We ran hybrid DFT (HSE06) on the fluorine-yttrium pair (F_{O}–Y_{Hf}) in monoclinic hafnium dioxide (charge +1, spin 1/2, on the O site with 3 Hf at a mean 2.08 Å, about C1 symmetry) and found that its net spin magnetization summed over all F sites is 0.00 electrons, its net spin magnetization summed over all Hf sites is -0.04 electrons, its net spin magnetization summed over all O sites is 1.03 electrons and its net spin magnetization summed over all Y sites is 0.00 electrons.
When an In atom (bonded to 5 O; 3.35 Å from the defect) at interstitial H (charge -1; as H on metal; nearest metals Zn at 1.6 Å, Zn at 1.8 Å, Zn at 2.6 Å, Ga at 2.9 Å and Ga at 3.4 Å) in a-InGaZnO (In:Ga:Zn = 1:3:6) is calculated with DFT (r2SCAN) (remark: not checked against measurements; a learned potential made the glass; usually not the lowest form at this charge; includes a lasting rearrangement of the glass; without the cell's charged background, about 0.2 eV higher per unit of positive charge; with the core hole its sign may differ), the ΔEB(In 1s, initial state) with respect to the pristine-film In average is 0.21 eV and the initial-state In 1s core-level binding energy shift relative to the same atom in the defect-free structure is 0.00 eV.
We ran ωB97M-V//ωB97X-D3(BJ) on the gas-phase dissociation Sc(allyl)3 → Sc(allyl)2 + allyl (remark: not checked against measurements) and found that its bond cleavage energy at 0 K is 2.98 eV.
We ran RPBE on rescaled r2SCAN geometries on an unsupported 2.98-nm-thick nanosheet with (001) faces, made of titanium disilicide (space group Fddd, no. 70) (with a the shortest axis and c the longest, 14 atomic layers, with 5.1 H atoms/nm² adsorbed in an ordered layer on the top face, 300 K, current along [1-10]) (remark: not checked against measurements) and found that its width-normalized ballistic conductance at ΔEF = -0.2 eV is 19.7 G₀/nm, its width-normalized ballistic conductance at ΔEF = -0.1 eV is 18.6 G₀/nm, its width-normalized ballistic conductance at ΔEF = +0.1 eV is 17.1 G₀/nm and its width-normalized ballistic conductance at ΔEF = +0.2 eV is 17.6 G₀/nm.
When the gas-phase reaction Mo(MeCp)(CO)2(NO) + SiH(OSiH3)3 → MoH(CO)2(NO) + Si(OSiH3)3(cyclo[C(CH3)CHCHCHCH]) (second reactant: a molecular model of a hydride; surface modeled: silica) is calculated with ωB97M-V//ωB97X-D3(BJ) (remark: not checked against measurements; the saddle lies below the separated products), the enthalpic barrier at 298 K from infinitely separated reactants along the singlet reaction path is 213.6 kJ/mol.
We ran rev-vdW-DF2 on the reaction Ni(CH2CHCH2)2* → Ni(CH2CHCH2)* + CH2CHCH2* on Ni-terminated δ-Ni2Si(100) (axes b < a < c) precovered with 2.9 N(CH3)2 per nm² (1.05 nm² cell) (remark: this method missed its lab check on clean surfaces' barriers; the layer rearranges into a higher form than its reference, and a lower one may exist; DFT didn't follow the whole path) and found that its saddle-point energy with respect to the gaseous reactant is -1.16 eV.
When gaseous CrO(OH)Cl2I is calculated with PBE0-D3(BJ)//ωB97X-D3(BJ) (remark: the singlet is spin-contaminated, so the true gap may be twice this; hybrids probably favor this open-shell state too much), the energy of the singlet state with respect to the triplet state is 1.3 kJ/mol.
We ran hybrid DFT (HSE06) on Tc substituting for Ga in wurtzite gallium nitride (charge +1, spin 1/2, about Cs symmetry, nucleus: Ga with 4 N at 1.93 to 1.97 Å, 3.26 Å from the atom with the most spin, mean of 2 alike) (remark: the isotropic part lacks core polarization) and found that its isotropic hyperfine parameter a(⁶⁹Ga) is 6.19 MHz and its ⁶⁹Ga anisotropic hyperfine parameter b (A∥ = a + 2b) is 1.21 MHz.
We ran optB86b-vdW on a bilayer of GaSe-type GaInS2 (S-Ga-In-S from the bottom) on HfSe2 in AbC BaaB stacking (sites lettered from the bottom, anions in capitals, strained to a common lattice) (remark: not checked against measurements) and found that its valence band edge Ev relative to the vacuum above the top surface is -6.022 eV and its EC − E_vac,top is -5.554 eV.
When the band of the antisymmetric N-C stretch of CH3 bonded to N (mixed with the rock of CH3 bonded to N; the lower in wavenumber of 2 such; one mode per cell) at the reacting site after the step O-H* + HfCp(NMe2)3 → O-Hf(NMe2)3* + CpH on α-cristobalite SiO₂(101) surface with 4.9 single silanol groups per nm² (1.6 nm² cell) is calculated with DFT (PBEsol) (remark: not checked against measurements; the product may have lower forms; rough, from few k-points), the IR band intensity per simulation cell (sum over both field directions parallel to the surface) is 12 km/mol.
When Cd on Ga's site in β-Ga2O3 (space group C2/m) (octahedral Ga site, charge -1, no free-carrier scattering, 1e20 defects/cm³) is calculated with r2SCAN + T-matrix and Boltzmann transport (remark: this method missed its lab check on dopants that give free carriers; the defect's scattering is probably a little low), the average phonon-defect scattering rate at 1.5 THz due to force-constant changes only is 1.1 ns⁻¹, the average phonon-defect scattering rate at 2 THz due to force-constant changes only is 5.0 ns⁻¹, the average phonon-defect scattering rate at 3 THz due to force-constant changes only is 65 ns⁻¹, the average phonon-defect scattering rate at 4 THz due to force-constant changes only is 57 ns⁻¹ and the average phonon-defect scattering rate at 6 THz due to force-constant changes only is 52 ns⁻¹.
When the band of the Mo-O stretch of O bonded to Mo (one mode per cell) at the reacting site after the step MoO2Cl2 → MoO2Cl* + Cl* on Ru(0001), with a quarter layer of O in hcp hollows (2×2) (1.0 nm² cell) is calculated with r2SCAN+rVV10 (remark: such values missed their lab check in r2SCAN+rVV10; the product may have lower forms), the harmonic vibrational frequency is 983 1/cm.
When phosphorus at an interstitial site (Pᵢ) in InAl₃As₄ (space group P4̄3m, no. 215) (an ordered alloy) is calculated with hybrid DFT (HSE06), the distance between P and its nearest neighbor Al in the +1 charge state is 2.25 Å and the distance between P and its nearest neighbor Al in the -1 charge state is 2.27 Å.
We ran B3LYP-D4/C-PCM with no outer waters on aqueous-phase [Ba(C₅H₇O₂)(H₂O)₇]+ (distorted capped square antiprismatic, singlet, ligand bound by 2 carbonyl O; ligand, in any protonation state: acetylacetonate) and found that its highest vibrational wavenumber in the harmonic approximation is 3848 1/cm.
When the gas-phase ion-pair formation e⁻ + SiMe3(hfac) → SiMe2(hfac)⁺ + CH3⁻ + e⁻ (hfac: hexafluoroacetylacetonato) is calculated with r2SCAN-D4//ωB97X-D3(BJ) (remark: not checked against measurements), the Eth (thermochemical, 0 K) is 8.45 eV.
We ran DFT (r2SCAN) on the fluorine-silicon pair (F_{C}–Si_{C}) in 4H-carborundum (4H polytype, charge +1, on the C site with 4 Si at 1.89 Å) (remark: such values missed their lab check; the frozen core may make Si's shifts 10 to 20% too large) and found that its Si 2p EB(defective) − EB(pristine) in the initial-state picture for an atom 3.7 Å from the defect centre is -0.20 eV, its Si 2p EB(defective) − EB(pristine) in the initial-state picture for an atom 4.1 Å from the defect centre is 0.47 eV and its Si 2p EB(defective) − EB(pristine) in the initial-state picture for an atom 4.9 Å from the defect centre is 0.57 eV.